Calculated properties

With GGA-PBEsol, we obtain for a sheet of SiSeS (remark: doubtful: it includes the strain energy of another functional's geometry) a mixing energy relative to isostructural SiS2 and SiSe2 sheets of 3.796 meV per atom.
Calculations on the (11-20) surface of Cs2GeCS (P-6m2) (3.6 Å film) with GGA-PBEsol (remark: doubtful) yield a density of states within about 0.2 eV of the Fermi energy of 1.410 states/eV per atom.
Calculations on GaAl intermetallic (#39) with LDA yield an atomic volume of 18.9 A^3/atom.
Calculations on the (010) surface of Na2S (Pnma) (4.3 Å film) with GGA-PBE yield an ionization potential of 3.19 eV.